{"compound": "Ru₂Si", "space_group": "Pnma, #62", "system": "freestanding [010]-oriented nanowire, 0.45 nm in diameter,, 5 atoms/cell, cell formula Ru₃Si₂, 300 K, I ∥ wire axis", "method": "PBEsol on rescaled r2SCAN geometries", "remark": "not checked against measurements", "ballistic conductance (Fermi level shifted by -0.2 eV) [G₀]": 1.59, "ballistic conductance (Fermi level shifted by -0.1 eV) [G₀]": 1.72, "ballistic conductance (Fermi level shifted by +0.1 eV) [G₀]": 2.56, "ballistic conductance (Fermi level shifted by +0.2 eV) [G₀]": 2.32}
{"compound": "AlRu", "space_group": "Pm3̄m, #221", "system": "freestanding [111]-oriented nanowire, 0.81 nm in diameter,, 20 atoms/cell, cell formula Al₁₀Ru₁₀, 300 K, I ∥ wire axis", "method": "DFT (r2SCAN)", "remark": "not checked against measurements; magnetic here, unlike the bulk, perhaps spuriously; functionals differ widely on its moments; another spin state competes; very sensitive to the Fermi level", "ballistic conductance [G₀]": 2.44, "ballistic conductance per cross-sectional area [×10¹⁵ S/m²]": 0.369, "ratio to the bulk's ballistic conductance per area": 0.266, "ratio to the bulk's conductivity (at the same constant relaxation time)": 0.102, "share of the ballistic conductance in the majority spin channel [%]": 53}
{"compound": "PtAl", "space_group": "P213", "system": "free-standing 0.59 nm diameter [111] nanowire, 16 atoms per repeat, as Al8Pt8, 300 K, current along the wire", "method": "RPBE on rescaled r2SCAN geometries", "remark": "not checked against measurements; partly reconstructed from the ideal cut", "ballistic conductance [G₀]": 1.26, "ballistic conductance per cross-sectional area [×10¹⁵ S/m²]": 0.347, "ratio to the bulk's ballistic conductance per area": 1.49, "ratio to the bulk's conductivity (at the same constant relaxation time)": 0.808}
{"compound": "Si₂W", "space_group": "I4/mmm, #139", "system": "freestanding [001]-oriented nanowire, 0.44 nm in diameter,, 9 atoms/cell, cell formula W₃Si₆, 300 K, I ∥ wire axis", "method": "PBEsol on rescaled r2SCAN geometries", "remark": "not checked against measurements; partly reconstructed from the ideal cut", "ballistic conductance (Fermi level shifted by -0.2 eV) [G₀]": 2.37, "ballistic conductance (Fermi level shifted by -0.1 eV) [G₀]": 2.05, "ballistic conductance (Fermi level shifted by +0.1 eV) [G₀]": 1.58, "ballistic conductance (Fermi level shifted by +0.2 eV) [G₀]": 1.88}
{"compound": "Pt", "space_group": "Fm3̄m, #225", "system": "freestanding [110]-oriented nanowire, 1.72 nm in diameter,, 43 atoms per unit cell, T = 300 K, transport along the wire axis", "method": "RPBE on rescaled PBEsol geometries", "remark": "not checked against measurements; the k-mesh may miscount a channel", "ballistic conductance (Fermi level shifted by -0.2 eV) [G₀]": 40.6, "ballistic conductance (Fermi level shifted by -0.1 eV) [G₀]": 42.6, "ballistic conductance (Fermi level shifted by +0.1 eV) [G₀]": 39.4, "ballistic conductance (Fermi level shifted by +0.2 eV) [G₀]": 32.6}
{"compound": "MoP", "space_group": "P6̄m2, #187", "system": "freestanding [21̄1̄0]-oriented nanowire, 1.21 nm in diameter,, 26 atoms/cell, cell formula Mo₁₃P₁₃, 300 K, I ∥ wire axis", "method": "PBEsol on rescaled r2SCAN geometries", "remark": "not checked against measurements; functionals differ widely on its moments; the k-mesh may miscount a channel", "ballistic conductance (Fermi level shifted by -0.2 eV) [G₀]": 7.35, "ballistic conductance (Fermi level shifted by -0.1 eV) [G₀]": 7.92, "ballistic conductance (Fermi level shifted by +0.1 eV) [G₀]": 6.58, "ballistic conductance (Fermi level shifted by +0.2 eV) [G₀]": 5.64}
{"compound": "Os", "space_group": "P63/mmc", "system": "free-standing 1.53 nm diameter [2-1-10] nanowire, 36 atoms per repeat, 300 K, current along the wire", "method": "PBEsol on rescaled r2SCAN geometries", "remark": "not checked against measurements", "ballistic conductance [G₀]": 34.8, "ballistic conductance per cross-sectional area [×10¹⁵ S/m²]": 1.47, "ratio to the bulk's ballistic conductance per area": 1.24, "ratio to the bulk's conductivity (at the same constant relaxation time)": 0.835}
{"compound": "Ag", "space_group": "Fm-3m", "system": "free-standing 0.78 nm diameter [110] nanowire, 8 atoms per repeat, 300 K, current along the wire", "method": "PBEsol on rescaled r2SCAN geometries", "remark": "not checked against measurements", "ballistic conductance (Fermi level shifted by -0.2 eV) [G₀]": 5.98, "ballistic conductance (Fermi level shifted by -0.1 eV) [G₀]": 6.00, "ballistic conductance (Fermi level shifted by +0.1 eV) [G₀]": 5.68, "ballistic conductance (Fermi level shifted by +0.2 eV) [G₀]": 5.07}
{"compound": "AlNi", "space_group": "Pm3̄m, #221", "system": "freestanding [110]-oriented nanowire, 0.47 nm in diameter,, 6 atoms/cell, cell formula Al₃Ni₃, 300 K, I ∥ wire axis", "method": "RPBE on rescaled r2SCAN geometries", "remark": "not checked against measurements; functionals differ widely on its moments; its moments gain little, and may vanish with more k-points", "ballistic conductance [G₀]": 3.79, "ballistic conductance per cross-sectional area [×10¹⁵ S/m²]": 1.63, "ratio to the bulk's ballistic conductance per area": 1.63, "ratio to the bulk's conductivity (at the same constant relaxation time)": 1.54}
{"compound": "W", "space_group": "Im3̄m, #229", "system": "freestanding [110]-oriented nanowire, 1.28 nm in diameter,, 36 atoms per unit cell, T = 300 K, transport along the wire axis", "method": "DFT (r2SCAN)", "remark": "not checked against measurements; magnetic here, unlike the bulk, perhaps spuriously; the k-mesh may miscount a channel", "ballistic conductance [G₀]": 7.33, "ballistic conductance per cross-sectional area [×10¹⁵ S/m²]": 0.443, "ratio to the bulk's ballistic conductance per area": 0.560, "ratio to the bulk's conductivity (at the same constant relaxation time)": 0.133, "share of the ballistic conductance in the majority spin channel [%]": 50}
{"compound": "Au", "space_group": "Fm3̄m, #225", "system": "freestanding [100]-oriented nanowire, 0.57 nm in diameter,, 6 atoms per unit cell, T = 300 K, transport along the wire axis", "method": "PBEsol on rescaled r2SCAN geometries", "remark": "not checked against measurements; partly reconstructed from the ideal cut", "ballistic conductance [G₀]": 3.01, "ballistic conductance per cross-sectional area [×10¹⁵ S/m²]": 0.932, "ratio to the bulk's ballistic conductance per area": 1.06, "ratio to the bulk's conductivity (at the same constant relaxation time)": 1.07}
{"compound": "Mo₂N", "space_group": "I4₁/amd, #141", "system": "freestanding [001]-oriented nanowire, 0.59 nm in diameter,, 18 atoms/cell, cell formula Mo₁₂N₆, 300 K, I ∥ wire axis", "method": "RPBE on rescaled r2SCAN geometries", "remark": "not checked against measurements", "ballistic conductance (Fermi level shifted by -0.2 eV) [G₀]": 2.07, "ballistic conductance (Fermi level shifted by -0.1 eV) [G₀]": 1.33, "ballistic conductance (Fermi level shifted by +0.1 eV) [G₀]": 0.944, "ballistic conductance (Fermi level shifted by +0.2 eV) [G₀]": 2.02}
{"compound": "Ta", "space_group": "Im3̄m, #229", "system": "freestanding [111]-oriented nanowire, 1.73 nm in diameter,, 37 atoms per unit cell, T = 300 K, transport along the wire axis", "method": "PBEsol on rescaled r2SCAN geometries", "remark": "not checked against measurements; functionals differ widely on its moments; its moments gain little, and may vanish with more k-points; the k-mesh may miscount a channel", "ballistic conductance (Fermi level shifted by -0.2 eV) [G₀]": 23.4, "ballistic conductance (Fermi level shifted by -0.1 eV) [G₀]": 24.5, "ballistic conductance (Fermi level shifted by +0.1 eV) [G₀]": 24.3, "ballistic conductance (Fermi level shifted by +0.2 eV) [G₀]": 25.1}
{"compound": "CoSi", "space_group": "P2₁3, #198", "system": "freestanding [111]-oriented nanowire, 0.59 nm in diameter,, 20 atoms/cell, cell formula Co₁₀Si₁₀, 300 K, I ∥ wire axis", "method": "RPBE on rescaled r2SCAN geometries", "remark": "not checked against measurements; a lower magnetic state may have been missed", "ballistic conductance (Fermi level shifted by -0.2 eV) [G₀]": 1.75, "ballistic conductance (Fermi level shifted by -0.1 eV) [G₀]": 2.27, "ballistic conductance (Fermi level shifted by +0.1 eV) [G₀]": 1.79, "ballistic conductance (Fermi level shifted by +0.2 eV) [G₀]": 0.888}
{"compound": "RhSi", "space_group": "Pnma, #62", "system": "freestanding [010]-oriented nanowire, 1.06 nm in diameter,, 20 atoms/cell, cell formula Rh₁₀Si₁₀, 300 K, I ∥ wire axis", "method": "PBEsol + non-self-consistent spin-orbit coupling on rescaled r2SCAN geometries", "remark": "not checked against measurements; partly reconstructed from the ideal cut", "ballistic conductance (Fermi level shifted by -0.2 eV) [G₀]": 5.63, "ballistic conductance (Fermi level shifted by -0.1 eV) [G₀]": 5.84, "ballistic conductance (Fermi level shifted by +0.1 eV) [G₀]": 5.71, "ballistic conductance (Fermi level shifted by +0.2 eV) [G₀]": 5.55}
{"compound": "CoSi₂", "space_group": "Fm3̄m, #225", "system": "freestanding [110]-oriented nanowire, 0.87 nm in diameter,, 18 atoms/cell, cell formula Co₆Si₁₂, 300 K, I ∥ wire axis", "method": "DFT (r2SCAN)", "remark": "not checked against measurements", "ballistic conductance [G₀]": 5.05, "ballistic conductance per cross-sectional area [×10¹⁵ S/m²]": 0.653, "ratio to the bulk's ballistic conductance per area": 0.818, "ratio to the bulk's conductivity (at the same constant relaxation time)": 0.520}
{"compound": "Ru", "space_group": "P6₃/mmc, #194", "system": "freestanding [21̄1̄0]-oriented nanowire, 0.94 nm in diameter,, 14 atoms per unit cell, T = 300 K, transport along the wire axis", "method": "RPBE on rescaled r2SCAN geometries", "remark": "not checked against measurements; functionals differ widely on its moments; its moments gain little, and may vanish with more k-points", "ballistic conductance [G₀]": 16.1, "ballistic conductance per cross-sectional area [×10¹⁵ S/m²]": 1.74, "ratio to the bulk's ballistic conductance per area": 1.21, "ratio to the bulk's conductivity (at the same constant relaxation time)": 0.688}
{"compound": "Cu", "space_group": "Fm-3m", "system": "free-standing 0.61 nm diameter [100] nanowire, 9 atoms per repeat, 300 K, current along the wire", "method": "DFT (r2SCAN)", "remark": "not checked against measurements", "ballistic conductance [G₀]": 5.49, "ballistic conductance per cross-sectional area [×10¹⁵ S/m²]": 1.48, "ratio to the bulk's ballistic conductance per area": 1.34, "ratio to the bulk's conductivity (at the same constant relaxation time)": 1.11}
{"compound": "RhAl", "space_group": "Pm-3m", "system": "free-standing 1.46 nm diameter [100] nanowire, 38 atoms per repeat, as Al19Rh19, 300 K, current along the wire", "method": "PBEsol + non-self-consistent spin-orbit coupling on rescaled r2SCAN geometries", "remark": "not checked against measurements", "ballistic conductance [G₀]": 10.7, "ballistic conductance per cross-sectional area [×10¹⁵ S/m²]": 0.492, "ratio to the bulk's ballistic conductance per area": 1.03, "ratio to the bulk's conductivity (at the same constant relaxation time)": 0.813}
{"compound": "Mo", "space_group": "Im-3m", "system": "free-standing 0.6 nm diameter [110] nanowire, 8 atoms per repeat, 300 K, current along the wire", "method": "RPBE on rescaled r2SCAN geometries", "remark": "not checked against measurements; functionals differ widely on its moments; the k-mesh may miscount a channel", "ballistic conductance [G₀]": 3.58, "ballistic conductance per cross-sectional area [×10¹⁵ S/m²]": 0.975, "ratio to the bulk's ballistic conductance per area": 0.834, "ratio to the bulk's conductivity (at the same constant relaxation time)": 0.199, "share of the ballistic conductance in the better-conducting spin channel [%]": 50}
{"compound": "AsNb", "space_group": "I4₁md, #109", "system": "freestanding [100]-oriented nanowire, 1.25 nm in diameter,, 24 atoms/cell, cell formula Nb₁₂As₁₂, 300 K, I ∥ wire axis", "method": "DFT (r2SCAN)", "remark": "not checked against measurements; partly reconstructed from the ideal cut; magnetic here, unlike the bulk, perhaps spuriously; functionals differ widely on its moments; its moments gain little, and may vanish with more k-points", "ballistic conductance (Fermi level shifted by -0.2 eV) [G₀]": 4.17, "ballistic conductance (Fermi level shifted by -0.1 eV) [G₀]": 3.79, "ballistic conductance (Fermi level shifted by +0.1 eV) [G₀]": 3.17, "ballistic conductance (Fermi level shifted by +0.2 eV) [G₀]": 2.65}
{"compound": "CuAl2", "space_group": "I4/mcm", "system": "free-standing 1.48 nm diameter [110] nanowire, 102 atoms per repeat, as Al68Cu34, 300 K, current along the wire", "method": "PBEsol on rescaled r2SCAN geometries", "remark": "not checked against measurements; the k-mesh may miscount a channel", "ballistic conductance (Fermi level shifted by -0.2 eV) [G₀]": 8.99, "ballistic conductance (Fermi level shifted by -0.1 eV) [G₀]": 11.4, "ballistic conductance (Fermi level shifted by +0.1 eV) [G₀]": 11.2, "ballistic conductance (Fermi level shifted by +0.2 eV) [G₀]": 11.3}
{"compound": "AlIr", "space_group": "Pm3̄m, #221", "system": "freestanding [100]-oriented nanowire, 0.48 nm in diameter,, 4 atoms/cell, cell formula Al₂Ir₂, 300 K, I ∥ wire axis", "method": "RPBE on rescaled r2SCAN geometries", "remark": "not checked against measurements", "ballistic conductance (Fermi level shifted by -0.2 eV) [G₀]": 1.99, "ballistic conductance (Fermi level shifted by -0.1 eV) [G₀]": 2.00, "ballistic conductance (Fermi level shifted by +0.1 eV) [G₀]": 2.43, "ballistic conductance (Fermi level shifted by +0.2 eV) [G₀]": 2.48}
{"compound": "Pd₂Si", "space_group": "P6̄2m, #189", "system": "freestanding [21̄1̄0]-oriented nanowire, 0.58 nm in diameter,, 12 atoms/cell, cell formula Pd₈Si₄, 300 K, I ∥ wire axis", "method": "RPBE on rescaled r2SCAN geometries", "remark": "not checked against measurements; partly reconstructed from the ideal cut; gapped, so only thermal carriers conduct and the value is very unsure", "ballistic conductance [G₀]": 1.17, "ballistic conductance per cross-sectional area [×10¹⁵ S/m²]": 0.336, "ratio to the bulk's ballistic conductance per area": 0.936, "ratio to the bulk's conductivity (at the same constant relaxation time)": 0.398}